Simulation summary

rev-vdW-DF2 run on Ir(ads) on Ir(111) (I precoverage: 2.9 atoms per nm²), A = 1.03 nm² finished: shortest bond from adsorbate Ir to surface Ir = 2.51 Å